DFT results

(110) cubic AsB surface in F4̄3m, cubic, film 10.2 angstroms in thickness; LDA (remark: doubtful: it includes the strain energy of another functional's geometry); surface energy 1.83 J/m2
(110) NbSi₄Ti surface in F222, orthorhombic, film 8.3 angstroms in thickness; PBE (remark: doubtful: it includes the strain energy of another functional's geometry); surface energy 2.45 J/m2
L12 Ni3Fe in Pm-3m, (111) surface, 6.1 Å film; PBE; surface energy 2.01 J/m2
Co5Pt in P2/m, (001) surface, 12.2 Å film; MEAM (force field); surface energy 1.75 J/m2
(112̄0) AsGa₃Sb₂ surface in P3m1, trigonal, film 4.3 angstroms in thickness; PET-OMAD-S (machine-learned potential); surface energy 0.46 J/m2
(110) CoFeNi₂ surface in Pmmm, orthorhombic, film 8.0 angstroms in thickness; PBE (remark: doubtful: it includes the strain energy of another functional's geometry); surface energy 1.80 J/m2
(001) MgTe surface in Fm3̄m, cubic, film 9.0 angstroms in thickness; LDA (remark: doubtful: it includes the strain energy of another functional's geometry); surface energy 0.45 J/m2
(100) marcasite-type CuSe₂ surface, film 7.5 angstroms in thickness; LDA; surface energy 0.70 J/m2
(001) cubic NZr surface, film 9.1 angstroms in thickness; PW91 (remark: doubtful: it includes the strain energy of another functional's geometry); surface energy 1.49 J/m2
(101̄0) Pd₂Si surface in P6̄2m, hexagonal, film 16.8 angstroms in thickness; r2SCAN (remark: doubtful: it includes the strain energy of another functional's geometry); surface energy 1.55 J/m2
(112̄0) ordered Cs₀.₅Na₀.₅F surface in R3̄m, rhombohedral, film 9.5 angstroms in thickness; PBE; surface energy 0.15 J/m2
(101) NiO surface in P4₂/mmc, tetragonal, film 4.9 angstroms in thickness; RPBE; surface energy 0.82 J/m2
(101̄0) N₂VZr surface in R3̄m, rhombohedral, film 5.4 angstroms in thickness; PBEsol; surface energy 2.35 J/m2
(010) BaGeScSi surface in Amm2, orthorhombic, film 6.4 angstroms in thickness; PBE; surface energy 0.95 J/m2
(001) O₂Rh surface in P4₂/mnm, tetragonal, film 7.8 angstroms in thickness; SevenNet-l3i5 (machine-learned potential); surface energy 1.61 J/m2
(112̄0) TeZn surface in P6₄22, hexagonal, film 7.8 angstroms in thickness; PBE (remark: doubtful: it includes the strain energy of another functional's geometry); surface energy 0.47 J/m2 [lab value: TeZn (F-43m): surface energy 0.56 J/m² ((110) face, fracture energy, fracture experiments)]
(010) ordered Sn₀.₅Ge₀.₅N surface in Ima2, orthorhombic, film 7.8 angstroms in thickness; MACE-MPA-0 (machine-learned potential); surface energy 0.72 J/m2
(112̄0) ordered ZnS₀.₅Se₀.₅ surface in R3m, rhombohedral, film 3.9 angstroms in thickness; TPSS (remark: doubtful: it includes the strain energy of another functional's geometry); surface energy 0.25 J/m2
(001) rutile F₂Ni surface in P4₂/mnm, tetragonal, film 7.7 angstroms in thickness; LDA+U (remark: doubtful: it includes the strain energy of another functional's geometry); surface energy -0.26 J/m2
(100) bronze-phase O₂Ti surface, film 5.8 angstroms in thickness; PBEsol+U (remark: doubtful: it includes the strain energy of another functional's geometry); surface energy 0.64 J/m2 [lab value: O2Ti (rutile, P42/mnm): mean surface energy 2.2 J/m² (anhydrous surface)]
(001) MoSi₆W₂ surface in C222, orthorhombic, film 19.8 angstroms in thickness; optB88-vdW (remark: doubtful: it includes the strain energy of another functional's geometry); surface energy 2.07 J/m2
(112̄0) 2H-LiNbS₂ surface, film 6.7 angstroms in thickness; LDA (remark: doubtful: it includes the strain energy of another functional's geometry); surface energy 1.87 J/m2
(100) Si₂Sn surface in I4/mmm, tetragonal, film 8.3 angstroms in thickness; PBEsol; surface energy 0.90 J/m2
(0001) C40 CrSi₂ surface, film 10.5 angstroms in thickness; LAK (remark: doubtful: it includes the strain energy of another functional's geometry); surface energy 1.92 J/m2